Within PET-MAD-S 1.6 (machine-learned potential), Al4GaP2Sb3 in R3m ((10-10) in-plane biaxial strain of -1.5%) is found to have an energy relative to the unstrained cell of 4.638 meV/atom and a mean in-plane stress, positive in tension of -1.931 GPa.
Within PBE, Ta6PdNi6Ga16 intermetallic in Fm-3m is found to have a net moment of 0.0 μB per atom.
CsLuF4 in R-3m was studied in PBE0@PBE, where its theoretical smallest direct gap equals 10.34 eV.
Within LDA, the barium tin nitride BaSnN3 in Pm-3m (at 3 GPa) is found to have a density of states within about 0.2 eV of the Fermi level of 1.017 states/eV per atom.
Within SevenNet-0 (machine-learned potential), the sodium copper sulfide Na2Cu4S3 in C2/m is found to have an energy of formation of -0.5 eV per atom.
the lutetium yttrium aluminum oxide LuYAl2O6 in Imm2 was studied in PBEsol, where its mean electron mass equals 0.78 electron masses.
Co8Si3Ge in Pm (-3% uniaxial strain parallel to [010]) was studied in MACE-MPA-0 (machine-learned potential), where its volume equals 11 Å³ per atom.
GaAlP2 in R3m (+2% biaxial strain in the (11-20) plane) was studied in MACE-MPA-0 (machine-learned potential), where its energy relative to the unstrained cell equals 8.684 meV/atom and its mean in-plane stress, positive in tension equals 3.304 GPa.
Within HSE06, the copper gallium chloride CuGaCl4 in Cmmm (at 8 GPa) is found to have a theoretical band gap of 1.9 eV.
CoNiGeSi in P21 (-0.5% biaxial strain in the (010) plane) was studied in PBE, where its lattice constant a equals 4.553 Å, its lattice constant b equals 4.577 Å, its lattice constant c equals 4.562 Å, its density equals 7.628 g/cm³, its mean distance to the nearest neighbour equals 2.367 Å and its shortest distance from Si to its first shell of neighbours equals 2.353 Å.
the lead aluminum zirconium oxide PbAl2ZrO6 in I-42m was studied in PBEsol, where its hole mass (harmonic mean over directions) equals 0.737 m_e.
Within PBE, Nb3TaC2N2 in R-3m ((0001) in-plane biaxial strain of -1.6%) is found to have a volume of 11 Å³ per atom.
Within LDA, a nanosheet of vanadium tin sulfide VSn2S6 (+1% equibiaxial in-plane strain) is found to have a net moment of 0.1 μB per atom.
orthorhombic ScLaO3 in Pnma ([100] axis strained by +4.5%, remaining dimensions unchanged) was studied in MACE-MPA-0 (machine-learned potential), where its energy relative to the unstrained cell equals 19.82 meV/atom and its uniaxial stress, positive in tension equals 10.22 GPa.
Within LDA (VWN), the rhenium germanide ReGe2 in I4/mmm is found to have a density of states within about 0.2 eV of the Fermi level of 0.519 states/eV per atom and a mean Fermi velocity of 5.841 10⁵ m/s.
AgSbSeTe in P3m1 was studied in SevenNet-l3i5 (machine-learned potential) (remark: without LO-TO splitting), where its top optical phonon equals 139 cm⁻¹.